{"compound": "Na₃NO₃Se", "space_group": "R3c, No. 161", "system": "in the Ag₃NO₃Se lattice", "method": "M06-2X", "computed band gap [eV]": 6.37}
{"compound": "NiPd7B4", "space_group": "Cm", "system": "-2.4% uniaxial strain along [001]", "method": "HSE06 hybrid DFT", "computed band gap [eV]": 0.00}